{"formula": "substitutional F at the O site in amorphous InGaZnO4 quenched at 3 K/ps", "case": "O site, defect-free cell: d(O–Zn) = 1.96 Å, d(O–Ga) = 2.02 Å, d(O–In) = 2.19, 2.26 Å", "xc": "DD-PBE0", "remark": "a learned potential made the glass; not checked against measurements; one site in one model", "(+/-) charge transition level below the CBM [eV]": -0.21}
{"formula": "bare HfO2(001) (monoclinic, rearranged, 2.8 O replaced per nm², 2 Cl added per O removed)", "case": "cell area 1.05 nm²", "xc": "r2SCAN+rVV10", "remark": "a rebuilt layer, which a real surface needn't reach; from a provisional projection", "mean ICOHP in the starting surface of the hafnium–oxygen back bonds that remain intact, surface Hf subsequently bonded to 2 added Cl [eV]": -4.94, "final-state average ICOHP of the unbroken back bonds to O of surface Hf atoms having 2 added Cl neighbours [eV]": -5.05}
{"formula": "clean Si0.5Ge0.5(001)-(2×1) strained to Si (−2.0%)", "case": "reaction Si2H6(g) → Si2H5* + H* (dissociative adsorption) at the two atoms of one dimer (bare Ge and bare Ge), surface supercell of 2.36 nm²", "xc": "transition-state theory on rev-vdW-DF2//r2SCAN+rVV10", "remark": "r2SCAN+rVV10 missed its lab check on barriers; one random arrangement of the alloy", "lg(k/s⁻¹), adsorbed state → TS, at 800 °C": 8.8, "lg(k/s⁻¹), adsorbed state → TS, at 1000 °C": 9.3}
{"formula": "V_O near the a-HfO2/a-InGaZnO4 interface", "case": "site in the amorphous InGaZnO4 film, 0.9 Å off interface 2, bonds to 2 gallium and 1 hafnium", "xc": "HSE06", "remark": "one site in one model; shallow levels aren't counted; a nearby site is lower; a lower state of another sort isn't counted; a lower structure may be missing", "stable charge state across the a-InGaZnO4 band gap [e]": 2}
{"formula": "aqueous equilibrium [VO(OH)3] + H2O2 + H2O ⇌ [VO(O2)(OH)(H2O)3]", "case": "ligand, in any protonation state: peroxide", "xc": "DLPNO-CCSD(T)/CBS//B3LYP-D4 plus ωB97M-V/SMD solvation with no outer waters", "remark": "not checked against measurements, and ωB97M-V/SMD's mean absolute error on binding constants is 8.1 log units; a large T1 diagnostic", "logarithm of the equilibrium constant (log_10 K) at 25 °C": 1.0}
{"formula": "Al adatom on Al-terminated fluorite AuAl2(111)", "case": "bulk-truncated surface, most stable termination", "xc": "RPBE + transition-state theory with r2SCAN vibrations", "remark": "the same calculation in r2SCAN missed its lab check on pure metals' adatoms; this ideal face wouldn't be stable in equilibrium", "decimal logarithm of the defect diffusivity in cm²/s at 300 °C": -7.6}
{"formula": "an isolated pair of neutral Mo and Pd atoms", "case": "lowest electronic state found, relative to the separate atoms", "xc": "scalar-relativistic Hartree-Fock", "remark": "not checked against measurements", "two-body interaction energy at 0.7 Å separation [eV]": 943.3, "two-body interaction energy at 0.8 Å separation [eV]": 550.6, "two-body interaction energy at 0.9 Å separation [eV]": 324.5, "two-body interaction energy at 1 Å separation [eV]": 196.4, "two-body interaction energy at 1.1 Å separation [eV]": 121.8, "two-body interaction energy at 1.2 Å separation [eV]": 76.88}
{"formula": "Co(0001) with adsorbed CH3N(C)CHCO", "xc": "rev-vdW-DF2", "remark": "this method missed its lab check", "E_f (vs. CH4(g), NH3(g), H2O(g), H2(g)) [eV]": 5.01}
{"formula": "zinc blende AlN with Zn on 4.17% of the cation sites and Si on 4.17% of the cation sites", "case": "stress-free, one quasi-random Al44Zn2Si2N48 cell", "xc": "r2SCAN+rVV10", "effective coordination number (ECN) of Al": 4.0, "mean bond distance of Al to its bonded neighbours [angstrom]": 1.888, "effective coordination number (ECN) of Si": 4.0, "mean bond distance of Si to its bonded neighbours [angstrom]": 1.773, "effective coordination number (ECN) of Zn": 4.0, "mean bond distance of Zn to its bonded neighbours [angstrom]": 2.009}
{"formula": "silanol-terminated alpha-cristobalite SiO2 (101) surface, 4.9 OH nm⁻², all single silanols", "case": "etch step (*O)3Si(OH) + SF4(g) → (*O)3SiF + SF3(OH)(g) (SF4 replacing OH), cell area 1.63 nm²", "xc": "RPBE//r2SCAN+rVV10", "remark": "r2SCAN+rVV10 missed its lab check on barriers", "E(TS) − E(adsorbed state) [eV]": 1.01, "transition state energy with respect to the separated reactants [eV]": 1.06, "E_a,rev (from the adsorbed products) [eV]": 1.21, "effective barrier including desorption, defined as the largest rise from any state to a later state [eV]": 1.14}
{"formula": "aqueous cleavage of the Si-O bond of Si(CH3)(OH)2-OSiH3 (a cluster model of a low-k organosilicate) by water (helped by H2PO4⁻)", "case": "plus 3 explicit H2O, etchant conc. 1 M, proceeding associatively", "xc": "r2SCAN-D4/SMD//B3LYP-D4", "remark": "this method missed its lab check; the change with temperature is unreliable", "lg(k/s⁻¹) per bond from Eyring theory at 80 °C and c(etchant) = 1 mol/L": 0.0, "lg(k/s⁻¹) per bond from Eyring theory at 160 °C and c(etchant) = 1 mol/L": 0.5}
{"formula": "cation-deficient wurtzite Zn0.67Mg0.33O with 2.08% of cation sites vacant to compensate Y on 4.17% of cation sites", "case": "fully relaxed, single Zn29Mg16Y2O48 SQS", "xc": "r²SCAN", "remark": "not checked against measurements", "k_t² [%]": 15.8}
{"formula": "Si at the Σ5 [001] symmetric tilt grain boundary with (210) boundary plane in fcc Cu", "case": "GB solute coverage = 1.17 atoms nm⁻²", "xc": "RPBE", "remark": "the same calculation in r2SCAN missed its lab check", "segregation energy at the most stable site, relative to the most stable site in bulk Cu (negative = bound) [eV]": -0.35}
{"formula": "CH3-precovered (7.4 nm⁻²), Al-terminated RuAl(100) with adsorbed CH2", "case": "A = 1.07 nm²", "xc": "r2SCAN+rVV10//rev-vdW-DF2", "remark": "the same calculation in rev-vdW-DF2 missed its lab check on clean surfaces", "formation energy ΔE_f with respect to gaseous CH4 and H2 [eV]": 1.78, "change in adsorbate binding energy from the clean surface (positive = weakened, negative = strengthened) [eV]": 0.44}
{"formula": "clean C54-TiSi2(001) slab", "case": "surface Ti atom (bonded to 7 Si, and to F of the adsorbate; 0.1 Å above the adsorbate-free surface's top heavy atom) beside intact adsorbed MoF6, 0.64 nm⁻² coverage", "xc": "RPBE ΔSCF on r2SCAN+rVV10 geometries", "remark": "its lab check passed, but had no case like this; the thin slab distorts; the surface is metastable, as it has a lower form; partly dissociated, with a bond stretched by over 18%; its calibration, in a metal, may not carry over; at best metastable, as a reacted form is lower; a bond of the surface opens", "Ti 2p3/2 binding energy (referenced to the Fermi level, calibrated to one measured line) [eV]": 454.11}
{"formula": "gas-phase reaction SiH2(NH3) → SiH2 + NH3", "xc": "a collision-limit estimate on CCSD(T)//PBE0-D3(BJ)", "remark": "not checked against measurements", "upper limit of log10 k∞ (k∞ in s⁻¹) at 200 °C": 5.4, "upper limit of log10 k∞ (k∞ in s⁻¹) at 300 °C": 7.4, "upper limit of log10 k∞ (k∞ in s⁻¹) at 400 °C": 8.8}
{"formula": "the gas-phase dissociative electron attachment e⁻ + AlMe3(C2H4) → AlMe3⁻ + C2H4", "xc": "B2GP-PLYP-D3(BJ)//ωB97X-D3(BJ)", "remark": "not checked against measurements", "thermochemical threshold E_th(0 K) [eV]": 0.40}
{"formula": "TiN(111), with a full layer of NH in the places of the next N", "case": "etch step *Ti + *NH2 + HF(g) → *Ti-F + NH3(g) (HF turning NH2 into NH3; once the site has reacted with 1 HF), 0.93 nm² cell", "xc": "rev-vdW-DF2//r2SCAN+rVV10", "remark": "not checked against measurements", "adsorption energy of the unreacted molecule (negative = exothermic) [eV]": -0.47, "reaction energy from the separated reactants to the separated products [eV]": 0.48, "reaction energy from the separated reactants to the separated products, at the best site found [eV]": -1.31, "energy change from the separated reactants to the products as adsorbed, desorption not included [eV]": -0.49}
{"formula": "Ge-doped orthorhombic Pbcn Hf0.5Zr0.5O2 with 3.12% of cation sites doped", "case": "fully relaxed, single Zr16Hf15GeO64 SQS", "xc": "r²SCAN", "remark": "not checked against measurements", "energy difference from the polar Pca2_1 phase, E − E(Pca2_1) [meV per formula unit]": 32.7}
{"formula": "Ga,Ta-codoped polar orthorhombic Hf0.5Zr0.5O2 (Pca2₁) with 3.12% Ga and 3.12% Ta on the cation sites", "case": "mechanically free, single SQS configuration Hf15Zr15GaTaO64, uniform polarization flip, spacer layers turn polar and polar layers turn into spacers", "xc": "HSE06 on r2SCAN+rVV10 geometries", "remark": "not checked against measurements; may be too low, as this method's own top may lie elsewhere; another path to the same state is lower", "ΔE_sw (switching barrier) [meV per formula unit]": 29.7}
{"formula": "H-covered Si(110) surface, apart from the reacting sites", "case": "reaction Si2H6(g) → Si2H5* + H* (dissociative adsorption) at two top atoms that surface each other across a trough (bare Si and bare Si), surface supercell of 1.25 nm²", "xc": "r2SCAN+rVV10", "d(Si-Si) of the new bond, product [angstrom]": 2.37, "H-Si internuclear distance across the new bond in the optimized product structure [angstrom]": 1.49}
{"formula": "W on Ga's site with added H near the interface of amorphous SiO2 on amorphous InGaZnO4 (model 2)", "case": "2.5 Å into the amorphous InGaZnO4 from interface 1", "xc": "r²SCAN", "remark": "one site in one model; one charge is only metastable; the glass itself may hold the carrier; the passivant doesn't stay bonded at the defect; includes a wider rearrangement of the stack; an unsure charge correction; its depth differs with its charge; the same calculation in HSE06 missed its lab check", "E(+4/+3) − E_V, with E_V of amorphous InGaZnO4 [eV]": 2.29, "E(+4/+2) − E_V, with E_V of amorphous InGaZnO4 [eV]": 1.89, "E(+2/+1) − E_V, with E_V of amorphous InGaZnO4 [eV]": 2.27}
{"formula": "InP(110) + 12.2 F/nm² (adsorbed on the bare surface)", "case": "reaction 1/2 F2(g) → F(surface), cell area 1.47 nm²", "xc": "HSE06//r2SCAN+rVV10", "remark": "r2SCAN+rVV10 missed its lab check on metals; a rebuilt layer, which a real surface needn't reach", "mean ΔE_rxn from zero up to this coverage [eV]": -3.35, "mean energy change of the reaction on going from 10.9 nm⁻² to this coverage [eV]": -3.17}
{"formula": "gaseous MoH2", "case": "name: molybdenum dihydride", "xc": "ωB97M-V//ωB97X-D3(BJ)", "remark": "not checked against measurements; spin-contaminated", "VEA [eV]": 0.40}